Simulation summary

Q: What does DFT (PBE) give for monoclinic NbWS₂Se₂ (space group #8) (remark: doubtful: it includes the strain energy of another functional's geometry)?
A: The energy of mixing from WSSe and NbSSe in the Cm structure is 4.187 meV/atom.

Q: What does PBE+D3(BJ) give for monoclinic NbW₃S₄Se₄ (space group #8)?
A: The energy of mixing from WSSe and NbSSe in the Cm structure is 1.825 meV/atom.